First-principles data

compound & system & theory & remark & lower bound on the base-10 logarithm of the uptake rate on Ru(0001) relative to SiO$_2$ at 150 °C & maximum log10 ratio of uptake rates, Ru(0001) over SiO$_2$, at 150 °C (upper bound) \\
\hline
Ru(0001) (clean) vs. a-SiO$_2$ (4.1 OH nm⁻²) & initial uptake of dicobalt hexacarbonyl tert-butylacetylene with no inhibitor, precursor partial pressure 10 Pa & transition-state theory on rev-vdW-DF2//r2SCAN+rVV10 (no better than guessing on published processes) & this method missed its lab check on sticking probabilities; first steps on ideal surfaces, not a film's selectivity; one patch of a glass that a learned potential made; the limits are for a further step that takes 1 s or no time; the slab has a lower form; this approach missed its lab check on selectivity; uptake on Ru(0001) may be too high; uptake on SiO2 may be too low & 13.6 & 15.1 \\